{"compound": "monoclinic K2Sc12Ge3P2S10", "space_group": "C2/m, No. 12", "method": "r²SCAN", "calculated E_g [eV]": 0.00}
{"compound": "tetragonal silver nickel oxide (AgNi4O8)", "space_group": "I4/m, No. 87", "system": "(130) facet", "method": "r²SCAN", "surface energy per unit area [J/m^2]": 0.99}
{"compound": "hexagonal CsTi15AlSn4Bi4", "space_group": "P-6m2, No. 187", "method": "r2SCAN+rVV10", "remark": "the magnetic order is undecided", "net magnetization [μB per atom]": 0.07}
{"compound": "Pt3Au3Zn2Al4", "space_group": "P-3m1", "system": "(11-20) surface, slab: large", "method": "RPBE", "H adsorption energy (RPBE) [eV]": 0.09}
{"compound": "Mg12Be2S13", "space_group": "R-3", "method": "a learned potential, on a structure that the potential relaxed and DFT didn't", "volume of the MLFF-optimized structure without DFT optimization [Å³/atom]": 16.79, "ΔE_f with both energy and relaxation from an ML potential instead of DFT [eV per atom]": -1.532, "ΔE_MLIP vs. competing phases (MLIP-relaxed, not DFT-relaxed) [meV atom⁻¹]": 112}
{"compound": "tetragonal platinum copper beryllium hydride (Pt4Cu4Be8H)", "space_group": "P4/mmm, No. 123", "system": "non-spin-polarized", "method": "r²SCAN", "ρ [g/cm^3]": 10.70, "cohesive energy [eV per atom]": 4.55, "DOS at E_F [per eV per atom]": 0.285}
{"compound": "lithium niobate-type MgGeO3", "method": "HSEsol", "E_form [eV per atom]": -2.24, "measured": "MgGeO3 (phase not stated): formation enthalpy -1208.3 kJ/mol (298 K)"}
{"compound": "2H-BaMnO3", "space_group": "P6_3/mmc, No. 194", "method": "r²SCAN", "net magnetization [μB per atom]": 0.00}
{"compound": "tetragonal intermetallic Ti2IrAg2", "space_group": "I4/mmm, No. 139", "method": "r²SCAN", "incompressibility [GPa]": 140}
{"compound": "tetragonal intermetallic RhPt2", "space_group": "I4/mmm, No. 139", "system": "(001) facet", "method": "r2SCAN+rVV10", "surface energy per unit area [J/m^2]": 2.35}
{"compound": "rhombohedral CoTeO3", "space_group": "R-3, No. 148", "method": "r2SCAN+U+rVV10", "modulus of elasticity in shear [GPa]": 26, "Young's modulus [GPa]": 65}
{"compound": "tetragonal titanium vanadium oxide (Ti2VO6)", "space_group": "P4_2/mnm, No. 136", "method": "r2SCAN+U", "net magnetization [μB per atom]": 0.00}